Simulation summary

MS2 run on Bi2 Ga1 O6 Sc1 (R3) (remark: doubtful: it includes the strain energy of another functional's geometry) finished: energy of mixing from ScBiO3 and GaBiO3 in the R3c structure = 0.246 meV/atom